Simulation summary

| compound | system | functional | remark | unit-cell parameter a [Å] |
|---|---|---|---|---|
| B3-type GaN with cation-site occupancies of 16.7% Zn and 16.7% Ge | zero stress, one Ga₃₂Zn₈Ge₈N₄₈ special quasirandom structure (SQS) | DFT-LDA | not checked against measurements | 4.459 |